According to mBEEF, MgCdSnSe2S [#8] (remark: doubtful: it includes the strain energy of another functional's geometry) has an excess enthalpy over a mechanical mixture of P3m1 MgCdSnS3 and P3m1 MgCdSnSe3 of 5.156 meV atom⁻¹.